Computed values

Crystal; Case; Theory; Remark; E_vac − E_VBM [eV]
MoTe2; sheet, two layers, turned 180°, Te over Mo; optB88-vdW; -; 5.07
ordered In0.5Ga0.5Se; free-standing 2D crystal, two monolayers stacked with a 180° twist, selenium over hollow sites; PBEsol+D3(BJ); doubtful; 5.20
BiSbS3; free-standing 2D crystal; r2SCAN+D3(BJ); doubtful; 6.33
ZrS2; free-standing 2D crystal, bilayer, one layer rotated by 180°, S directly above S; HSEsol; -; 6.97
BiAsSe2Te; free-standing 2D crystal, parallel bilayer, Te-on-Se stacking; DFT (r2SCAN); doubtful; 5.86
WSeTe; free-standing 2D crystal, parallel bilayer, Te-on-Se stacking; PBE+D3(BJ); doubtful; 5.26
Zn2PBr; free-standing 2D crystal, 180°-twisted bilayer, Br-on-Zn stacking; revPBE+D3(BJ); doubtful; 3.96
ordered In0.5Ga0.5S; free-standing 2D crystal, two monolayers stacked with a 180° twist, sulfur over hollow sites; PBE+D3; doubtful; 6.30
SnSe2; sheet; PBE+D3(BJ); -; 5.96
InSbSeTe2; free-standing 2D crystal, 180°-twisted bilayer, Te-on-Se stacking; PBE+D3(BJ); doubtful; 5.29
BiInSeTe2; free-standing 2D crystal, parallel bilayer, Te-on-Se stacking; PBEsol+D3; doubtful; 5.47
Si3H; free-standing 2D crystal, two monolayers stacked with a 180° twist, hydrogen over hollow sites; rev-vdW-DF2; -; 4.80